{"formula": "LiBiO₂", "sg": "Ibam", "xc": "r2SCAN meta-GGA", "mass density [g/cc]": 7.17, "formation energy ΔE_cp relative to the most competing phases [meV/atom]": 6, "E_coh per atom [eV per atom]": 3.98}
{"formula": "TlBiHf2O6", "sg": "Pmc21", "xc": "r2SCAN meta-GGA", "mass density [g/cc]": 10.05, "E_coh per atom [eV per atom]": 6.09}
{"formula": "NaAlI4", "sg": "F222", "xc": "GGA-PBE", "mass density [g/cc]": 1.70, "formation energy ΔE_cp relative to the most competing phases [meV/atom]": 18, "E_coh per atom [eV per atom]": 2.52}
{"formula": "lithium metagermanate (Li₂GeO₃)", "sg": "P2₁/c", "xc": "r2SCAN meta-GGA", "mass density [g/cc]": 3.48, "formation energy ΔE_cp relative to the most competing phases [meV/atom]": 20, "E_coh per atom [eV per atom]": 4.71, "experiment": "Li2GeO3 (Cmc21): density 3.49 g/cm³ (single crystal)"}
{"formula": "DyFeGe2", "sg": "P21/m", "xc": "r2SCAN meta-GGA", "mass density [g/cc]": 8.33, "formation energy ΔE_cp relative to the most competing phases [meV/atom]": 83, "density of states at the Fermi level [per eV per atom]": 0.47}
{"formula": "CdXe2Br2", "sg": "R-3m", "xc": "r²SCAN+D4", "mass density [g/cc]": 4.47, "formation energy ΔE_cp relative to the most competing phases [meV/atom]": 17}
{"formula": "Ca₂YTe₃", "sg": "P6₃/mcm", "xc": "GGA-PBE", "mass density [g/cc]": 4.80, "formation energy ΔE_cp relative to the most competing phases [meV/atom]": 52, "E_coh per atom [eV per atom]": 4.05, "density of states at the Fermi level [per eV per atom]": 0.34}
{"formula": "2H-silver ferrite", "sg": "P6₃/mmc", "xc": "r²SCAN+U", "mass density [g/cc]": 6.50, "experiment": "AgFeO2 (delafossite, R-3m): density 6.39 g/cm³ (single crystal, Berman balance in toluene)"}